{"compound": "NaAgZnSnS4", "space_group": "I-4, No. 82", "method": "B3LYP", "shear modulus (Hill average) [GPa]": 16.84, "Young's modulus (Hill average) [GPa]": 44.73, "highest zone-centre vibration of the computed cell [cm⁻¹]": 328.5, "energy of mixing from Ag2ZnSnS4 and Na2ZnSnS4 in the I-42m structure [meV/atom]": -3.854, "Poisson's ratio (Hill average)": 0.328}